Calculations on GdFeSi (space group P4/nmm) (double counting: fixed, kelvin: 600) with PBEsol+DMFT at 600 K with a fixed double counting, paramagnetic yield a paramagnet's gap by DMFT of 0.0 eV, a mass enhancement by DMFT of 2.4, an electronic heat capacity coefficient γ by DMFT, per formula unit of 21.7 mJ/(mol K²), a lasting local moment by DMFT of 1.2 μB and an instantaneous local moment by DMFT of 2.09 μB.